Computed values

hexagonal gallium mononitride (P63mc, hexagonal), Ga primary knock-on atom (PKA), wurtzite lattice, 4 N nearest neighbours, simulation cell of 192 atoms at 0 K, initial velocity at roughly 3° to [10-10] and 59° to the direction towards a bonded neighbour, along a line passing 0.6 Å from the N atom 3.7 Å in front, a single 51.4 eV recoil event / HSE06 on r2SCAN geometries (remark: not checked against measurements) / max. PE over trajectory frames (perfect lattice taken as zero): 39.21 eV
InP (F-43m), recoiling P atom, bonded to 4 In, 144-atom cell at 0 K, kicked along [0.75 0.4 1], 54° from pointing at a bonded neighbour, on a line that passes 1.4 Å from the P atom 3.9 Å ahead, one trajectory after a recoil of 10.9 eV / r2SCAN molecular dynamics (remark: may be off, as a trajectory didn't conserve energy well) / E_pot(t = 435.84 fs) − E_pot(perfect crystal): 7.32 eV / E_pot(t = 654.97 fs) − E_pot(perfect crystal): 7.34 eV / E_pot(t = 978.46 fs) − E_pot(perfect crystal): 6.59 eV / E_pot(t = 1465.35 fs) − E_pot(perfect crystal): 4.87 eV
InGaZnO4, recoiling O atom, layered, Ga/Zn-ordered structure, axes b < a < c, bonded to 1 Ga and 3 In, 182-atom cell at 0 K, kicked about 3° off [-100], 28° from pointing at a bonded neighbour, on a line that passes 1.1 Å from the In atom 2.0 Å ahead, one trajectory after a recoil of 22.6 eV / r2SCAN molecular dynamics (remark: may be off, as a trajectory didn't conserve energy well; may depend on the k-points and the cell's size) / E_pot(t = 27.87 fs) − E_pot(perfect crystal): 12.60 eV / E_pot(t = 41.47 fs) − E_pot(perfect crystal): 11.98 eV / E_pot(t = 61.81 fs) − E_pot(perfect crystal): 15.70 eV / E_pot(t = 94.44 fs) − E_pot(perfect crystal): 15.37 eV / E_pot(t = 140.98 fs) − E_pot(perfect crystal): 14.24 eV / E_pot(t = 210.35 fs) − E_pot(perfect crystal): 12.69 eV
cubic gallium(III) antimonide (F-43m, cubic), Sb primary knock-on atom (PKA), PKA coordinated by 4 Ga, 144-atom supercell, 0 K, recoil direction [-0.2 -1 -0.57], 29° from the direction to a bonded neighbor, impact parameter 1.3 Å with the Ga atom 2.3 Å ahead, single trajectory, PKA energy 14.3 eV / PBEsol on r2SCAN geometries (remark: not checked against measurements) / max. PE over trajectory frames (perfect lattice taken as zero): 9.82 eV